{"formula": "Si6Ta2V", "sg": "C222, #21", "case": "(001) slab, 19.6 Å film", "xc": "PET-MAD-S 1.6 (machine-learned potential)", "surface energy σ [J/m²]": 2.37}